Computed values

At the HSE06 on r²SCAN geometries level, a Zn atom (bonded to 4 O at 1.93 to 2.01 Å) in a-InGaZnO₄ obtained at a quenching rate of 3 K ps⁻¹ (defect-free quenched configuration #6) (remark: such values missed their lab check; a learned potential made the glass) shows a quadrupole coupling C_Q of ⁶⁷Zn of 13.2 MHz. According to HSE06 on r²SCAN geometries, a Zn atom (bonded to 4 O at 1.88 to 2.27 Å) in non-crystalline Ga-Zn oxide of metal composition Ga:Zn = 1:5 (defect-free quenched configuration #5) (remark: such values missed their lab check; a learned potential made the glass) has a quadrupole coupling C_Q of ⁶⁷Zn of 27.2 MHz. According to LAK on r²SCAN geometries, a Zn atom (bonded to 4 O; 2.39 Å from the defect) at interstitial H (charge +1; as a hydroxyl; nearest metals Zn at 2.4 Å, Ga at 2.4 Å, Zn at 2.4 Å, Ga at 2.6 Å and Zn at 3.0 Å) in non-crystalline Ga-Zn oxide of metal composition Ga:Zn = 1:1 (remark: such values missed their lab check; a learned potential made the glass; the sign means little, as η is near 1) has a quadrupole coupling C_Q of ⁶⁷Zn of -21.8 MHz. At the r²SCAN level, a Zn atom (with a share of the trapped electrons; neighbours O at 1.96 and 2.08 Å; nearest metal Zn at 2.31 Å; 3.88 Å from the defect) at interstitial H (charge -1; as a hydroxyl; nearest metals Ga at 2.5 Å, Zn at 2.5 Å, Zn at 2.5 Å, Zn at 2.6 Å and Ga at 2.7 Å) in non-crystalline Ga-Zn oxide of metal composition Ga:Zn = 2:1 (remark: such values missed their lab check; a learned potential made the glass; metals trap two of the electrons; includes a lasting rearrangement of the glass; the sign means little, as η is near 1) shows a quadrupole coupling C_Q of ⁶⁷Zn of 34.5 MHz and a field-gradient asymmetry η of 0.86. According to HSE06 on r²SCAN geometries, a Zn atom (bonded to 4 O; 2.57 Å from the defect) at interstitial H (charge +1; as a hydroxyl; nearest metals Zn at 2.4 Å, Zn at 2.4 Å, Zn at 2.6 Å, Zn at 2.6 Å and In at 2.7 Å) in non-crystalline In-Zn oxide of metal composition In:Zn = 1:5 (remark: such values missed their lab check; a learned potential made the glass) has a quadrupole coupling C_Q of ⁶⁷Zn of -9.8 MHz. According to HSE06 on r²SCAN geometries, a Zn atom (bonded to 4 O; 3.69 Å from the defect) at an O vacancy (charge +2; the missing O was bonded to 1 Ga and 3 Zn; nearest metals Zn at 2.5 Å, Zn at 2.7 Å, Zn at 2.8 Å, Zn at 2.9 Å and Ga at 3.0 Å) in non-crystalline Ga-Zn oxide of metal composition Ga:Zn = 1:2 (remark: such values missed their lab check; a learned potential made the glass; includes a lasting rearrangement of the glass; the sign means little, as η is near 1) has a quadrupole coupling C_Q of ⁶⁷Zn of -25.6 MHz. At the r²SCAN level, a Zn atom (bonded to 4 O; 3.43 Å from the defect) at interstitial H (charge +1; as a hydroxyl; nearest metals Zn at 2.2 Å, In at 2.5 Å, In at 2.7 Å, Zn at 2.8 Å and Zn at 2.9 Å) in non-crystalline In-Zn oxide of metal composition In:Zn = 1:2 (remark: such values missed their lab check; a learned potential made the glass) shows a quadrupole coupling C_Q of ⁶⁷Zn of -13.6 MHz and a field-gradient asymmetry η of 0.43. According to LAK on r²SCAN geometries, a Zn atom (bonded to 5 O; 2.49 Å from the defect) at interstitial H (charge +1; as a hydroxyl; nearest metals Zn at 2.3 Å, Ga at 2.5 Å, Zn at 2.5 Å, In at 2.7 Å and Ga at 2.9 Å) in amorphous In-Ga-Zn oxide (In:Ga:Zn = 2:1:2) (remark: such values missed their lab check; a learned potential made the glass) has a quadrupole coupling C_Q of ⁶⁷Zn of 28.4 MHz. According to LAK on r²SCAN geometries, a Zn atom (bonded to 4 O; 2.88 Å from the defect) at interstitial H (charge -1; as H on metal; nearest metals Zn at 1.6 Å, Zn at 1.8 Å, Zn at 2.9 Å, In at 3.3 Å and Ga at 3.5 Å) in non-crystalline In–Ga–Zn oxide with [In]:[Ga]:[Zn] = 1:2:1 (remark: such values missed their lab check; a learned potential made the glass; usually not the lowest form at this charge; includes a lasting rearrangement of the glass; the sign means little, as η is near 1) has a quadrupole coupling C_Q of ⁶⁷Zn of 21.1 MHz. At the r²SCAN level, a Zn atom (bonded to 4 O; 3.64 Å from the defect) at an O vacancy (charge 0; the missing O was bonded to 2 In and 1 Zn; nearest metals In at 1.7 Å, In at 2.2 Å, Zn at 2.4 Å, In at 3.0 Å and In at 3.1 Å) in non-crystalline In–Ga–Zn oxide with [In]:[Ga]:[Zn] = 2:1:3 (remark: such values missed their lab check; a learned potential made the glass) shows a quadrupole coupling C_Q of ⁶⁷Zn of 12.6 MHz and a field-gradient asymmetry η of 0.86. At the r²SCAN level, a Zn atom (bonded to 4 O at 1.88 to 2.19 Å) in non-crystalline In–Ga–Zn oxide with [In]:[Ga]:[Zn] = 3:2:1 (defect-free quenched configuration #7) (remark: such values missed their lab check; a learned potential made the glass) shows a quadrupole coupling C_Q of ⁶⁷Zn of 32.1 MHz and a field-gradient asymmetry η of 0.69. At the LAK on r²SCAN geometries level, a Zn atom (neighbours O at 1.84, 1.86 and 1.95 Å; nearest metal Zn at 2.91 Å; 2.44 Å from the defect) at interstitial H (charge +1; as a hydroxyl; nearest metals Zn at 2.3 Å, Zn at 2.4 Å, In at 2.6 Å, In at 2.8 Å and In at 2.9 Å) in non-crystalline In-Zn oxide of metal composition In:Zn = 1:3 (remark: such values missed their lab check; a learned potential made the glass) shows a quadrupole coupling C_Q of ⁶⁷Zn of 57.4 MHz and a field-gradient asymmetry η of 0.36.